Relaxed structures from a DFT study of a neutral Bi atom on Si's site in H-covered Si(001)-2×1, strained by +1.5% in its plane

They can include metastable forms and reference structures, such as a clean host or a free molecule. Learned potentials proposed many of the starting structures, and made any amorphous part.

A slab (BiH48Si223, net moment 1 μB), relaxed in r2SCAN+rVV10 with the first 64 atoms held:
272
Lattice="15.6054 0 0 0 15.6054 0 0 0 32.5" pbc="T T F"
H 1.144 1.951 6
H 2.758 1.951 6
H 5.045 1.951 6
H 6.659 1.951 6
H 8.946 1.951 6
H 10.56 1.951 6
H 12.848 1.951 6
H 14.462 1.951 6
H 1.144 5.852 6
H 2.758 5.852 6
H 5.045 5.852 6
H 6.659 5.852 6
H 8.946 5.852 6
H 10.56 5.852 6
H 12.848 5.852 6
H 14.462 5.852 6
H 1.144 9.753 6
H 2.758 9.753 6
H 5.045 9.753 6
H 6.659 9.753 6
H 8.946 9.753 6
H 10.56 9.753 6
H 12.848 9.753 6
H 14.462 9.753 6
H 1.144 13.655 6
H 2.758 13.655 6
H 5.045 13.655 6
H 6.659 13.655 6
H 8.946 13.655 6
H 10.56 13.655 6
H 12.848 13.655 6
H 14.462 13.655 6
Si 0 1.951 6.955
Si 3.901 1.951 6.955
Si 7.803 1.951 6.955
Si 11.704 1.951 6.955
Si 0 5.852 6.955
Si 3.901 5.852 6.955
Si 7.803 5.852 6.955
Si 11.704 5.852 6.955
Si 0 9.753 6.955
Si 3.901 9.753 6.955
Si 7.803 9.753 6.955
Si 11.704 9.753 6.955
Si 0 13.655 6.955
Si 3.901 13.655 6.955
Si 7.803 13.655 6.955
Si 11.704 13.655 6.955
Si 0 0 8.3
Si 3.901 0 8.3
Si 7.803 0 8.3
Si 11.704 0 8.3
Si 0 3.901 8.3
Si 3.901 3.901 8.3
Si 7.803 3.901 8.3
Si 11.704 3.901 8.3
Si 0 7.803 8.3
Si 3.901 7.803 8.3
Si 7.803 7.803 8.3
Si 11.704 7.803 8.3
Si 0 11.704 8.3
Si 3.901 11.704 8.3
Si 7.803 11.704 8.3
Si 11.704 11.704 8.3
Si 5.853 -0.001 9.647
Si 9.753 -0.001 9.64
Si 1.95 3.9 9.639
Si 5.852 3.9 9.647
Si 9.753 3.9 9.64
Si 13.655 3.9 9.646
Si 1.95 7.804 9.639
Si 5.852 7.804 9.647
Si 9.753 7.804 9.64
Si 13.656 7.804 9.646
Si 1.949 11.708 9.636
Si 5.852 11.705 9.647
Si 9.753 11.705 9.64
Si 13.657 11.708 9.643
Si 1.949 15.601 9.636
Si 13.657 15.602 9.643
Si 1.944 1.944 10.971
Si 5.851 1.949 10.992
Si 9.754 1.949 10.98
Si 13.662 1.944 10.984
Si 1.949 5.852 10.979
Si 5.85 5.852 10.991
Si 9.755 5.852 10.979
Si 13.657 5.852 10.991
Si 1.944 9.76 10.971
Si 5.851 9.755 10.992
Si 9.754 9.755 10.98
Si 13.662 9.76 10.984
Si 1.951 13.654 10.982
Si 5.852 13.655 10.995
Si 9.752 13.655 10.983
Si 13.655 13.655 10.994
Si 0.008 1.947 12.33
Si 3.883 1.935 12.316
Si 7.81 1.949 12.333
Si 11.707 1.935 12.316
Si 0.008 5.852 12.333
Si 3.892 5.852 12.329
Si 7.81 5.852 12.327
Si 11.699 5.852 12.328
Si 0.008 9.757 12.33
Si 3.883 9.77 12.316
Si 7.81 9.755 12.333
Si 11.707 9.769 12.316
Si 0.008 13.655 12.332
Si 3.894 13.655 12.332
Si 7.809 13.654 12.334
Si 11.696 13.655 12.332
Si 3.869 3.885 13.649
Si 11.714 3.886 13.649
Si 3.869 7.819 13.65
Si 11.714 7.819 13.649
Si 0.011 -0.001 13.676
Si 7.813 0 13.679
Si 0.012 3.897 13.674
Si 7.814 3.902 13.67
Si 0.012 7.806 13.674
Si 7.814 7.802 13.67
Si 0.011 11.704 13.676
Si 3.887 11.708 13.675
Si 7.812 11.703 13.679
Si 11.695 11.707 13.675
Si 3.888 15.603 13.676
Si 11.696 15.603 13.675
Si 1.949 3.898 15.045
Si 5.827 3.865 14.957
Si 9.779 3.866 15.004
Si 13.658 3.897 14.995
Si 1.949 7.806 15.045
Si 5.827 7.84 14.956
Si 9.779 7.838 15.004
Si 13.658 7.807 14.995
Si 1.95 11.706 15.046
Si 5.85 11.707 14.998
Si 9.754 11.707 15.044
Si 13.656 11.706 14.997
Si 1.95 15.604 15.045
Si 5.85 15.603 14.998
Si 9.754 15.602 15.044
Si 13.656 15.603 14.997
Si 5.61 5.852 16.173
Si 9.992 5.852 16.242
Si 5.844 1.945 16.335
Si 13.659 1.947 16.33
Si 13.682 5.852 16.324
Si 5.845 9.759 16.335
Si 13.658 9.756 16.33
Si 5.849 13.655 16.335
Si 13.656 13.655 16.332
Si 1.947 1.949 16.399
Si 9.756 1.945 16.401
Si 1.927 5.852 16.397
Si 1.947 9.756 16.399
Si 9.757 9.759 16.401
Si 1.95 13.655 16.401
Si 9.756 13.655 16.4
Si 3.931 1.945 17.712
Si 7.764 1.893 17.701
Si 11.745 1.945 17.707
Si 15.568 1.949 17.71
Si 3.879 5.852 17.727
Bi 7.762 5.852 17.699
Si 11.806 5.852 17.722
Si 15.57 5.852 17.715
Si 3.931 9.759 17.712
Si 7.765 9.811 17.701
Si 11.745 9.759 17.707
Si 15.569 9.756 17.71
Si 3.936 13.655 17.711
Si 7.767 13.655 17.71
Si 11.742 13.655 17.708
Si 15.569 13.655 17.711
Si 15.554 0 19.056
Si 3.946 3.893 19.059
Si 11.762 3.893 19.053
Si 15.554 3.898 19.055
Si 3.946 7.811 19.059
Si 11.762 7.811 19.053
Si 15.554 7.806 19.056
Si 3.948 11.708 19.06
Si 7.75 11.728 19.066
Si 11.756 11.707 19.055
Si 15.554 11.704 19.056
Si 3.948 15.602 19.06
Si 7.751 15.581 19.066
Si 11.756 15.603 19.055
Si 7.749 3.68 19.212
Si 7.749 8.024 19.213
Si 1.948 -0.001 20.294
Si 1.946 3.897 20.295
Si 9.787 3.878 20.329
Si 1.946 7.807 20.295
Si 9.788 7.825 20.33
Si 1.947 11.705 20.294
Si 9.758 11.706 20.294
Si 9.758 15.603 20.294
Si 13.654 0 20.502
Si 13.657 3.897 20.504
Si 13.657 7.807 20.504
Si 5.845 11.708 20.51
Si 13.653 11.704 20.501
Si 5.845 15.602 20.51
Si 5.813 3.876 20.551
Si 5.814 7.829 20.551
Si 1.951 1.947 21.602
Si 9.776 1.929 21.626
Si 1.948 5.852 21.593
Si 9.747 5.852 21.601
Si 1.951 9.758 21.602
Si 9.776 9.774 21.627
Si 1.945 13.655 21.599
Si 9.754 13.655 21.6
Si 5.835 1.928 21.926
Si 13.656 1.947 21.892
Si 5.85 5.853 21.903
Si 13.652 5.852 21.882
Si 5.835 9.777 21.925
Si 13.656 9.757 21.892
Si 5.844 13.655 21.9
Si 13.649 13.655 21.885
Si 0.122 1.95 23.094
Si 3.762 1.938 23.12
Si 7.93 1.946 23.103
Si 11.599 1.938 23.123
Si 0.119 5.852 23.089
Si 3.769 5.852 23.097
Si 7.925 5.852 23.103
Si 11.58 5.852 23.091
Si 0.122 9.755 23.094
Si 3.761 9.767 23.12
Si 7.929 9.759 23.103
Si 11.599 9.766 23.124
Si 0.113 13.655 23.091
Si 3.766 13.655 23.104
Si 7.926 13.655 23.097
Si 11.581 13.655 23.096
Si 0.736 3.903 24.29
Si 3.147 3.902 24.299
Si 8.551 3.899 24.296
Si 10.963 3.901 24.295
Si 0.736 7.802 24.29
Si 3.147 7.803 24.299
Si 8.551 7.805 24.296
Si 10.963 7.803 24.295
Si 0.725 11.709 24.296
Si 3.134 11.714 24.312
Si 8.552 11.709 24.303
Si 10.965 11.715 24.312
Si 0.725 15.602 24.296
Si 3.134 15.596 24.311
Si 8.552 15.601 24.302
Si 10.966 15.595 24.312
H 0.216 3.905 25.69
H 3.66 3.912 25.701
H 8.036 3.904 25.698
H 11.475 3.92 25.698
H 0.216 7.799 25.69
H 3.66 7.793 25.701
H 8.036 7.8 25.698
H 11.475 7.784 25.698
H 0.196 11.709 25.693
H 3.648 11.719 25.714
H 8.03 11.712 25.702
H 11.476 11.737 25.716
H 0.196 15.602 25.692
H 3.648 15.59 25.714
H 8.03 15.598 25.702
H 11.476 15.573 25.715

A slab (BiH48Si223, net moment 1 μB), relaxed in r2SCAN+rVV10 with the first 64 atoms held:
272
Lattice="15.6054 0 0 0 15.6054 0 0 0 32.5" pbc="T T F"
H 1.144 1.951 6
H 2.758 1.951 6
H 5.045 1.951 6
H 6.659 1.951 6
H 8.946 1.951 6
H 10.56 1.951 6
H 12.848 1.951 6
H 14.462 1.951 6
H 1.144 5.852 6
H 2.758 5.852 6
H 5.045 5.852 6
H 6.659 5.852 6
H 8.946 5.852 6
H 10.56 5.852 6
H 12.848 5.852 6
H 14.462 5.852 6
H 1.144 9.753 6
H 2.758 9.753 6
H 5.045 9.753 6
H 6.659 9.753 6
H 8.946 9.753 6
H 10.56 9.753 6
H 12.848 9.753 6
H 14.462 9.753 6
H 1.144 13.655 6
H 2.758 13.655 6
H 5.045 13.655 6
H 6.659 13.655 6
H 8.946 13.655 6
H 10.56 13.655 6
H 12.848 13.655 6
H 14.462 13.655 6
Si 0 1.951 6.955
Si 3.901 1.951 6.955
Si 7.803 1.951 6.955
Si 11.704 1.951 6.955
Si 0 5.852 6.955
Si 3.901 5.852 6.955
Si 7.803 5.852 6.955
Si 11.704 5.852 6.955
Si 0 9.753 6.955
Si 3.901 9.753 6.955
Si 7.803 9.753 6.955
Si 11.704 9.753 6.955
Si 0 13.655 6.955
Si 3.901 13.655 6.955
Si 7.803 13.655 6.955
Si 11.704 13.655 6.955
Si 0 0 8.3
Si 3.901 0 8.3
Si 7.803 0 8.3
Si 11.704 0 8.3
Si 0 3.901 8.3
Si 3.901 3.901 8.3
Si 7.803 3.901 8.3
Si 11.704 3.901 8.3
Si 0 7.803 8.3
Si 3.901 7.803 8.3
Si 7.803 7.803 8.3
Si 11.704 7.803 8.3
Si 0 11.704 8.3
Si 3.901 11.704 8.3
Si 7.803 11.704 8.3
Si 11.704 11.704 8.3
Si 1.951 0 9.641
Si 5.851 0 9.648
Si 9.755 0 9.641
Si 13.655 0 9.648
Si 1.95 3.9 9.642
Si 5.844 3.884 9.635
Si 9.761 3.884 9.629
Si 13.655 3.9 9.648
Si 1.951 7.803 9.644
Si 5.853 7.803 9.645
Si 9.752 7.802 9.639
Si 1.95 11.705 9.641
Si 5.845 11.721 9.635
Si 9.761 11.721 9.628
Si 13.655 11.704 9.649
Si 13.654 7.802 9.651
Si 1.949 1.95 10.984
Si 5.85 1.946 11.001
Si 9.757 1.946 10.989
Si 13.657 1.95 10.997
Si 5.819 5.833 10.967
Si 9.786 5.832 10.955
Si 1.946 5.851 10.985
Si 13.659 5.851 10.998
Si 1.946 9.755 10.984
Si 5.818 9.773 10.966
Si 9.786 9.773 10.955
Si 13.658 9.754 10.998
Si 1.949 13.655 10.984
Si 5.849 13.659 11.001
Si 9.756 13.659 10.989
Si 13.656 13.655 10.996
Si 7.81 5.634 12.194
Si 7.807 9.971 12.194
Si 3.891 1.947 12.336
Si 7.81 1.925 12.336
Si 11.701 1.947 12.337
Si 0.007 1.95 12.336
Si 3.885 5.846 12.34
Si 11.704 5.847 12.341
Si 0.008 5.851 12.34
Si 0.007 9.754 12.34
Si 3.886 9.76 12.339
Si 11.704 9.759 12.341
Si 0.008 13.655 12.336
Si 3.89 13.658 12.336
Si 7.81 13.68 12.336
Si 11.7 13.658 12.336
Si 0.011 0 13.682
Si 3.889 0 13.684
Si 7.814 0 13.692
Si 11.697 0 13.685
Si 7.814 3.844 13.699
Si 0.011 3.899 13.682
Si 3.885 3.896 13.684
Si 11.7 3.896 13.685
Si 0.012 7.802 13.683
Si 3.827 7.803 13.673
Bi 7.82 7.803 13.711
Si 11.755 7.802 13.676
Si 0.011 11.706 13.682
Si 3.885 11.71 13.684
Si 11.7 11.71 13.685
Si 7.814 11.761 13.699
Si 5.848 0 15.007
Si 13.657 0 15.005
Si 5.845 3.895 15.006
Si 13.66 3.898 15.008
Si 13.682 7.803 15.015
Si 5.846 11.709 15.006
Si 13.66 11.706 15.008
Si 1.95 -0.001 15.052
Si 9.759 -0.001 15.054
Si 1.946 3.899 15.054
Si 9.761 3.896 15.054
Si 1.925 7.803 15.062
Si 1.946 11.708 15.054
Si 9.762 11.71 15.054
Si 5.614 7.804 15.169
Si 10.002 7.801 15.226
Si 5.85 1.948 16.343
Si 13.657 1.948 16.341
Si 13.659 5.847 16.344
Si 13.659 9.759 16.344
Si 5.849 13.658 16.344
Si 13.657 13.656 16.341
Si 1.95 1.949 16.408
Si 9.758 1.947 16.411
Si 1.949 5.847 16.411
Si 5.828 5.815 16.384
Si 1.948 9.759 16.411
Si 5.827 9.791 16.384
Si 1.949 13.657 16.407
Si 9.758 13.658 16.41
Si 9.783 5.813 16.456
Si 9.783 9.791 16.455
Si 3.934 1.948 17.722
Si 11.746 1.946 17.723
Si 15.57 1.95 17.721
Si 7.768 1.951 17.716
Si 3.917 5.834 17.75
Si 15.571 5.847 17.725
Si 7.769 5.851 17.727
Si 3.917 9.771 17.75
Si 7.768 9.754 17.727
Si 15.57 9.759 17.725
Si 3.933 13.658 17.722
Si 7.768 13.654 17.717
Si 11.745 13.658 17.723
Si 15.57 13.656 17.721
Si 11.765 5.834 17.751
Si 11.766 9.771 17.751
Si 3.949 0 19.066
Si 7.754 0 19.061
Si 11.757 0 19.066
Si 15.556 0 19.066
Si 3.94 3.884 19.084
Si 7.755 3.898 19.064
Si 11.77 3.883 19.085
Si 15.556 3.896 19.069
Si 3.949 7.803 19.068
Si 7.754 7.803 19.068
Si 11.76 7.802 19.069
Si 15.557 7.803 19.064
Si 3.939 11.722 19.084
Si 7.755 11.707 19.064
Si 11.769 11.722 19.085
Si 15.556 11.709 19.069
Si 1.95 0 20.306
Si 9.754 0 20.3
Si 1.943 3.892 20.317
Si 9.757 3.898 20.303
Si 1.949 7.803 20.306
Si 9.757 7.802 20.302
Si 1.943 11.713 20.318
Si 9.756 11.707 20.303
Si 5.853 0 20.509
Si 13.658 0 20.517
Si 5.853 3.898 20.513
Si 13.666 3.891 20.528
Si 5.851 7.803 20.512
Si 13.659 7.803 20.517
Si 5.853 11.707 20.513
Si 13.665 11.713 20.528
Si 1.946 1.944 21.618
Si 9.754 1.948 21.605
Si 1.949 5.851 21.608
Si 9.755 5.85 21.602
Si 1.949 9.754 21.608
Si 9.755 9.755 21.602
Si 1.946 13.661 21.618
Si 9.754 13.657 21.605
Si 5.854 1.948 21.897
Si 13.661 1.944 21.911
Si 5.853 5.851 21.895
Si 13.659 5.851 21.902
Si 5.853 9.755 21.894
Si 13.659 9.755 21.902
Si 5.854 13.657 21.897
Si 13.661 13.661 21.911
Si 0.125 1.944 23.122
Si 3.781 1.949 23.105
Si 7.927 1.949 23.102
Si 11.581 1.949 23.105
Si 0.125 5.852 23.109
Si 3.78 5.852 23.101
Si 7.927 5.851 23.099
Si 11.582 5.852 23.101
Si 0.125 9.753 23.109
Si 3.78 9.754 23.101
Si 7.927 9.754 23.099
Si 11.582 9.754 23.101
Si 0.125 13.661 23.122
Si 3.781 13.657 23.105
Si 7.926 13.657 23.102
Si 11.581 13.657 23.104
Si 0.755 0 24.323
Si 3.167 0 24.309
Si 8.547 0 24.302
Si 10.958 0 24.304
Si 0.749 3.902 24.307
Si 3.161 3.902 24.301
Si 8.547 3.901 24.297
Si 10.959 3.901 24.299
Si 0.75 7.803 24.305
Si 3.162 7.803 24.3
Si 8.548 7.803 24.296
Si 10.959 7.803 24.298
Si 0.749 11.704 24.307
Si 3.161 11.704 24.301
Si 8.547 11.704 24.297
Si 10.959 11.704 24.299
H 0.244 -0.001 25.727
H 3.693 0 25.707
H 8.028 0 25.703
H 11.476 -0.001 25.704
H 0.237 3.907 25.71
H 3.681 3.904 25.701
H 8.029 3.903 25.698
H 11.475 3.904 25.701
H 0.236 7.802 25.708
H 3.682 7.802 25.7
H 8.03 7.802 25.697
H 11.476 7.803 25.699
H 0.237 11.699 25.71
H 3.681 11.702 25.701
H 8.029 11.703 25.698
H 11.475 11.703 25.7

A slab (BiH47Si223), relaxed in r2SCAN+rVV10 with the first 64 atoms held:
271
Lattice="15.6054 0 0 0 15.6054 0 0 0 32.5" pbc="T T F"
H 1.144 1.951 6
H 2.758 1.951 6
H 5.045 1.951 6
H 6.659 1.951 6
H 8.946 1.951 6
H 10.56 1.951 6
H 12.848 1.951 6
H 14.462 1.951 6
H 1.144 5.852 6
H 2.758 5.852 6
H 5.045 5.852 6
H 6.659 5.852 6
H 8.946 5.852 6
H 10.56 5.852 6
H 12.848 5.852 6
H 14.462 5.852 6
H 1.144 9.753 6
H 2.758 9.753 6
H 5.045 9.753 6
H 6.659 9.753 6
H 8.946 9.753 6
H 10.56 9.753 6
H 12.848 9.753 6
H 14.462 9.753 6
H 1.144 13.655 6
H 2.758 13.655 6
H 5.045 13.655 6
H 6.659 13.655 6
H 8.946 13.655 6
H 10.56 13.655 6
H 12.848 13.655 6
H 14.462 13.655 6
Si 0 1.951 6.955
Si 3.901 1.951 6.955
Si 7.803 1.951 6.955
Si 11.704 1.951 6.955
Si 0 5.852 6.955
Si 3.901 5.852 6.955
Si 7.803 5.852 6.955
Si 11.704 5.852 6.955
Si 0 9.753 6.955
Si 3.901 9.753 6.955
Si 7.803 9.753 6.955
Si 11.704 9.753 6.955
Si 0 13.655 6.955
Si 3.901 13.655 6.955
Si 7.803 13.655 6.955
Si 11.704 13.655 6.955
Si 0 0 8.3
Si 3.901 0 8.3
Si 7.803 0 8.3
Si 11.704 0 8.3
Si 0 3.901 8.3
Si 3.901 3.901 8.3
Si 7.803 3.901 8.3
Si 11.704 3.901 8.3
Si 0 7.803 8.3
Si 3.901 7.803 8.3
Si 7.803 7.803 8.3
Si 11.704 7.803 8.3
Si 0 11.704 8.3
Si 3.901 11.704 8.3
Si 7.803 11.704 8.3
Si 11.704 11.704 8.3
Si 1.951 0 9.639
Si 5.852 0 9.646
Si 9.753 0 9.639
Si 13.655 0 9.646
Si 1.951 3.901 9.639
Si 5.852 3.901 9.646
Si 9.753 3.901 9.639
Si 13.655 3.901 9.646
Si 1.951 7.803 9.639
Si 5.852 7.803 9.646
Si 9.753 7.803 9.639
Si 13.655 7.803 9.646
Si 1.951 11.704 9.639
Si 5.852 11.704 9.646
Si 9.753 11.704 9.639
Si 13.655 11.704 9.646
Si 1.951 1.951 10.98
Si 5.852 1.951 10.992
Si 9.753 1.951 10.98
Si 13.654 1.951 10.992
Si 1.951 5.852 10.98
Si 5.852 5.852 10.992
Si 9.753 5.852 10.98
Si 13.654 5.852 10.992
Si 1.951 9.753 10.98
Si 5.852 9.753 10.992
Si 9.753 9.753 10.98
Si 13.654 9.753 10.992
Si 1.951 13.655 10.98
Si 5.852 13.654 10.992
Si 9.753 13.655 10.98
Si 13.654 13.654 10.992
Si 0.007 1.951 12.329
Si 3.895 1.951 12.329
Si 7.81 1.951 12.329
Si 11.697 1.951 12.329
Si 0.007 5.852 12.329
Si 3.894 5.852 12.329
Si 7.81 5.852 12.329
Si 11.697 5.852 12.329
Si 0.007 9.753 12.329
Si 3.894 9.753 12.329
Si 7.81 9.753 12.329
Si 11.697 9.753 12.329
Si 0.007 13.654 12.329
Si 3.895 13.655 12.329
Si 7.81 13.654 12.329
Si 11.697 13.655 12.329
Si 0.01 0 13.672
Si 3.892 0 13.673
Si 7.814 0 13.673
Si 11.693 0 13.673
Si 0.01 3.902 13.673
Si 3.891 3.902 13.673
Si 7.813 3.902 13.673
Si 11.693 3.902 13.673
Si 0.01 7.802 13.673
Si 3.891 7.803 13.673
Si 7.813 7.802 13.673
Si 11.693 7.803 13.673
Si 0.01 11.703 13.673
Si 3.891 11.704 13.673
Si 7.813 11.703 13.673
Si 11.693 11.704 13.673
Si 1.95 0 15.037
Si 5.853 0 14.995
Si 9.753 0 15.04
Si 13.654 0 14.993
Si 1.95 3.902 15.039
Si 5.852 3.902 14.994
Si 9.753 3.902 15.04
Si 13.654 3.902 14.993
Si 1.951 7.803 15.039
Si 5.852 7.803 14.994
Si 9.753 7.803 15.041
Si 13.654 7.803 14.994
Si 1.95 11.703 15.039
Si 5.852 11.703 14.994
Si 9.753 11.703 15.04
Si 13.654 11.703 14.993
Si 5.854 1.952 16.328
Si 13.655 1.951 16.326
Si 5.852 5.852 16.328
Si 13.653 5.853 16.328
Si 5.852 9.753 16.328
Si 13.653 9.752 16.328
Si 5.853 13.654 16.328
Si 13.654 13.654 16.326
Si 1.95 1.95 16.39
Si 9.754 1.951 16.393
Si 1.95 5.853 16.394
Si 9.753 5.853 16.395
Si 1.95 9.753 16.394
Si 9.753 9.753 16.395
Si 1.95 13.655 16.39
Si 9.754 13.654 16.393
Si 3.935 1.95 17.7
Si 7.769 1.953 17.706
Si 11.74 1.952 17.703
Si 15.57 1.95 17.701
Si 3.937 5.853 17.705
Si 7.767 5.853 17.706
Si 11.739 5.853 17.707
Si 15.569 5.853 17.704
Si 3.937 9.753 17.705
Si 7.767 9.753 17.706
Si 11.739 9.752 17.707
Si 15.569 9.753 17.704
Si 3.935 13.655 17.7
Si 7.769 13.653 17.706
Si 11.74 13.653 17.703
Si 15.57 13.655 17.701
Si 3.949 0 19.043
Si 7.753 0 19.046
Si 11.756 0 19.044
Si 15.555 0 19.046
Si 3.95 3.9 19.045
Si 11.753 3.902 19.05
Si 15.557 3.9 19.045
Si 15.554 7.803 19.05
Si 3.95 11.706 19.045
Si 11.752 11.703 19.05
Si 15.557 11.705 19.045
Si 7.757 3.903 19.052
Si 3.952 7.803 19.051
Si 7.752 7.803 19.051
Si 11.751 7.803 19.053
Si 7.757 11.702 19.052
Si 1.95 0 20.283
Si 9.756 0 20.278
Si 1.95 3.901 20.283
Si 9.756 3.909 20.295
Si 1.95 7.803 20.286
Si 9.75 7.803 20.292
Si 1.95 11.705 20.283
Si 9.756 11.696 20.295
Si 5.848 0 20.488
Si 13.655 0 20.493
Si 5.85 3.898 20.491
Si 13.657 3.898 20.491
Si 5.853 7.803 20.5
Si 13.653 7.803 20.498
Si 5.85 11.707 20.491
Si 13.657 11.707 20.491
Si 9.755 1.948 21.583
Si 1.95 1.95 21.586
Si 1.949 5.851 21.587
Si 9.753 5.863 21.605
Si 9.753 9.743 21.605
Si 1.949 9.754 21.587
Si 1.95 13.655 21.586
Si 9.755 13.657 21.583
Si 5.849 1.947 21.875
Si 13.655 1.95 21.878
Si 5.847 5.845 21.879
Si 13.655 5.846 21.877
Si 5.847 9.76 21.879
Si 13.655 9.759 21.877
Si 5.849 13.658 21.875
Si 13.655 13.655 21.878
Si 3.778 1.95 23.083
Si 7.925 1.931 23.075
Si 11.581 1.948 23.082
Si 0.123 1.95 23.083
Si 3.776 5.85 23.085
Si 7.919 5.807 23.076
Si 11.585 5.847 23.091
Si 0.122 5.85 23.084
Si 0.122 9.755 23.084
Si 3.776 9.756 23.085
Si 7.919 9.798 23.076
Si 11.585 9.758 23.091
Si 0.122 13.655 23.083
Si 3.777 13.656 23.083
Si 7.925 13.674 23.075
Si 11.581 13.657 23.082
Si 0.744 0 24.281
Si 3.156 0 24.281
Si 8.549 0 24.281
Si 10.96 0 24.282
Si 0.744 3.9 24.282
Si 3.156 3.899 24.282
Si 8.539 3.869 24.269
Si 10.952 3.894 24.282
Si 0.743 7.803 24.281
Si 3.156 7.803 24.281
Si 11.085 7.803 24.32
Si 0.744 11.705 24.282
Si 3.155 11.706 24.282
Si 8.538 11.736 24.269
Si 10.952 11.711 24.283
Bi 8.382 7.802 24.843
H 0.227 0 25.683
H 3.673 0 25.683
H 8.026 0 25.68
H 11.478 0 25.683
H 0.227 3.899 25.683
H 3.673 3.899 25.683
H 8.017 3.883 25.67
H 11.464 3.891 25.686
H 0.228 7.803 25.683
H 3.673 7.803 25.682
H 11.757 7.803 25.655
H 0.227 11.706 25.683
H 3.673 11.706 25.683
H 8.016 11.723 25.67
H 11.464 11.715 25.686
